DFT results

compound  space group  case  functional  remark  result
InS  -  2D form, -0.8% in-plane uniaxial strain perpendicular to the shortest lattice vector  r²SCAN+D4  doubtful  direction-averaged hole mass mh (harmonic mean) 3.689 m₀
antifluorite K2Se  -  biaxial ε∥ = +1.5%, (001) plane  DFT-PBEsol  doubtful  direction-averaged hole mass mh (harmonic mean) 2.816 m₀
O5TaV  P2_1/m, no. 11  under +4.5% shear between [100] and [010]  SCAN  -  direction-averaged hole mass mh (harmonic mean) 2.510 m₀
AlIn5P6  Pm, no. 6  biaxial ε∥ = -2%, (001) plane  DFT-PBE  -  direction-averaged hole mass mh (harmonic mean) 0.169 m₀; total energy per atom referenced to zero strain 9.053 meV atom⁻¹; mean biaxial stress (tension positive) -2.909 GPa
Hf3O8Zr  P1, no. 1  -  DFT-r2SCAN  -  direction-averaged hole mass mh (harmonic mean) 1.919 m₀
CdMgS4Zn2  P3m1, no. 156  -  PBEsol+D3(BJ)  -  direction-averaged hole mass mh (harmonic mean) 0.508 m₀
BaMoS4  I4_1/a, no. 88  [001] axis strained uniaxially by -1%  DFT-r2SCAN  -  direction-averaged hole mass mh (harmonic mean) 1.291 m₀; total energy per atom referenced to zero strain 0.306 meV atom⁻¹; uniaxial stress σ (positive in tension) -0.301 GPa
BiNaO3  R3c, no. 161  -  DFT-PBE  doubtful  direction-averaged hole mass mh (harmonic mean) 6.909 m₀
rhombohedral AlLaO3  R-3c, no. 167  biaxial ε∥ = +2%, (0001) plane  DFT-r2SCAN  -  direction-averaged hole mass mh (harmonic mean) 1.101 m₀; total energy per atom referenced to zero strain 11.65 meV atom⁻¹; mean biaxial stress (tension positive) 8.637 GPa
Ga4S2SeTe  P3m1, no. 156  -  PBE+D3(BJ)  -  direction-averaged hole mass mh (harmonic mean) 0.246 m₀; GH 19.69 GPa; VRH Young's modulus 48.85 GPa; second-order elastic constant C11 92.60 GPa; second-order elastic constant C12 23.41 GPa
Li2NbO6Ta  R-3, no. 148  -  DFT-r2SCAN  -  direction-averaged hole mass mh (harmonic mean) 1.722 m₀
defect chalcopyrite CdGa2Se4  I-4, no. 82  biaxial ε∥ = -1%, (001) plane  DFT-r2SCAN  -  direction-averaged hole mass mh (harmonic mean) 0.350 m₀; total energy per atom referenced to zero strain 0.875 meV atom⁻¹; mean biaxial stress (tension positive) -0.448 GPa